Relaxed structures from a DFT study of the gas-phase protolysis InCp + HCl → InCl + CpH

They can include metastable forms and fragments. Learned potentials proposed many of the starting structures.

The products' complex (5 C, 1 Cl, 6 H and 1 In atoms, singlet), relaxed in ωB97X-D3(BJ):
13
pbc="F F F"
In -1.179 2.252 -0.341
C 0.167 -0.496 -1.07
H 0.016 -0.63 -2.143
C -0.823 -0.863 -0.04
H -1.799 -1.301 -0.254
C -0.33 -0.543 1.18
H -0.825 -0.699 2.14
C 1.054 0.028 1.025
H 1.806 -0.615 1.52
C 1.253 0.042 -0.467
H 2.157 0.404 -0.961
Cl -2.657 1.392 -2.071
H 1.159 1.029 1.482
